Computed values

With binary-encounter-Bethe (BEB) theory on Hartree-Fock orbitals with an ωB97M-V threshold, we obtain for gaseous C5F10O (name: perfluoro(3-methyl-2-butanone)) (remark: not checked against measurements) a peak position of the electron-impact ionization cross section of 126 eV.
With TASK on r²SCAN geometries, we obtain for Si (Fd-3m) with B on 0.463% of the Si sites (2.3×10²⁰ cm⁻³) (periodic array of neutral dopants, at the undoped r2SCAN lattice, no spin-orbit coupling) (remark: not checked against measurements) a ΔE_VBM (doped minus undoped, host cores aligned) of 0.034 eV, a spectral weight retained by the valence band edge of 99 %, a projection of the VBM state onto B of 0.9 %, an EC(doped) − EC(undoped) with the host cores aligned of 0.023 eV, an unfolded weight at the conduction band edge Ec of 100 % and a B contribution to the conduction band minimum of 0.1 %.
With HSE06 on r²SCAN geometries, we obtain for a Zn atom (bonded to 4 O; 3.54 Å from the defect) at an O vacancy (charge +2; the missing O was bonded to 2 In and 1 Zn; nearest metals In at 2.0 Å, In at 2.1 Å, Zn at 2.3 Å, Ga at 3.1 Å and Zn at 3.2 Å) in amorphous InGaZnO4 of low density (5.24 g/cm³) (remark: such values missed their lab check; a learned potential made the glass; includes a lasting rearrangement of the glass) a ⁶⁷Zn C_Q of 21.0 MHz.
With ωB97M(2) with measured sublimation enthalpies and rev-vdW-DF2's formation energy of the solid, we obtain for the reaction Ni(CH2CHCH2)Cp(g) + SiH3CH3(g) → NiSi(s) + CpH(g) + CH3CHCH2(g) + 1/2 H2(g) + CH3(g) (remark: the same calculation in ωB97M-V missed its lab check) a heat of reaction at 298 K (ΔH) of 1.38 eV.
Calculations on the gas-phase reaction ScCl3(SMe2) → ScCl3 + Me2S with a collision-limit estimate on ωB97M(2)//PBE0-D3(BJ) (remark: not checked against measurements) yield a log₁₀ of the upper-bound high-pressure-limit rate coefficient in s⁻¹ at 200 °C of 3.2, a log₁₀ of the upper-bound high-pressure-limit rate coefficient in s⁻¹ at 300 °C of 5.7 and a log₁₀ of the upper-bound high-pressure-limit rate coefficient in s⁻¹ at 400 °C of 7.5.
With r²SCAN-D4//ωB97X-D3(BJ), we obtain for the gas-phase dissociative ionization e⁻ + GeMe2I → GeMe2 + I⁺ + 2 e⁻ (remark: not checked against measurements; a structure keeps a stray imaginary mode) a thermochemical threshold at 0 K of 12.53 eV.
Calculations on Y–Sc co-doped polar o-phase HfO₂ (Pca2_1) with Y on 3.12% and Sc on 3.12% of cation sites, compensated by vacancies on 1.56% of O sites (stress-free, one Hf₃₀YScO₆₃ SQS, most favourable unconstrained ferroelectric reversal path identified in a cell of 32 f.u.) with r²SCAN+rVV10 yield a saddle-point volume per cation site of 33.07 Å3 and a computed band gap Eg (at the transition state) of 3.90 eV.
With r²SCAN+rVV10, we obtain for the reaction O-H* + Ru(tmm)(CO)3 → O-Ru(CO)3(tmm·H)* (Ru(tmm)(CO)3 = tricarbonyl(trimethylenemethane)ruthenium) at a full inhibitor layer of butylphosphonic acid (bound by BuPO3H2 + OH* → PC4H10O3* + H2O; 3.4 per nm²), less one molecule per cell, on amorphous SiO₂ surface bearing 4.1 OH groups per nm² (surface cell area 1.45 nm²) (remark: one patch of a glass that a learned potential made; the slab has a lower form) a length of the reacting H–C bond in the transition-state structure of 1.20 angstrom, a length of the reacting Ru–O bond in the transition-state structure of 3.19 angstrom, a length of the reacting O–H bond in the transition-state structure of 1.53 angstrom and a length of the reacting Ru–C bond in the transition-state structure of 2.66 angstrom.
Calculations on the H-transfer step from adsorbed CH₃CH₂O to the Rh(111) surface, CH₃CH₂O* → CH₃CHO* + H* with harmonic transition-state theory on rev-vdW-DF2 (remark: this method missed its lab check on barriers) yield a log10 of the forward rate constant in s⁻¹ at 200 °C of 8.0, a log10 of the forward rate constant in s⁻¹ at 300 °C of 8.8, a log10 of the forward rate constant in s⁻¹ at 400 °C of 9.4 and a log10 of the reverse reaction rate per site in s⁻¹ at unit coverages and 300 °C of 6.7.
Calculations on a short-circuited Al(001)/PbTiO₃(001)/Al(001) capacitor with a tetragonal P4mm film (17 cation planes thick, ending in TiO2, fcc Al strained to fit the film, abrupt single-domain model, planes counted from the interface that the polarization points away from) with r²SCAN+rVV10 (remark: not checked against measurements) yield a N(EF) in cation plane 1 of 0.30 per eV per cation, a N(EF) in cation plane 2 of 0.0065 per eV per cation, a N(EF) in cation plane 3 of 0.32 per eV per cation, a N(EF) in cation plane 4 of 0.0029 per eV per cation, a N(EF) in cation plane 5 of 0.25 per eV per cation and a N(EF) in cation plane 6 of 0.0023 per eV per cation.
Calculations on the gas-phase reaction Ni(PF3)4 → Ni(PF3)3 + PF3 with a collision-limit estimate on ωB97M-V//PBE0-D3(BJ) with Lindemann falloff (remark: not checked against measurements) yield a log10 of the upper-bound first-order rate constant (s⁻¹) at 300 °C under 100 Pa of N₂ of 6.4.
With HSE06 ΔSCF, we obtain for a Si atom (bonded to 1 H at 1.58 Å and 3 Si at 2.30 to 2.33 Å; bonded to the added H; 7.5 Å into the Si from the interface) at interstitial H (charge +1; 8.1 Å into the Si from the interface) in a stack of SiO₂-on-Si(001) system compressed by 1.5% along both in-plane axes (remark: atoms' shifts narrowly missed their lab check; one small model of the interface; the frozen core made Si's shifts 12% too large in test molecules) a XPS binding-energy shift of Si 2p from the same atom's defect-free value of 1.11 eV.